| Compound | Symmetry | Theory | Magnetic moment [μB/atom] |
|---|---|---|---|
| UB4O8 | C2/c | r2SCAN+U | 0.15 |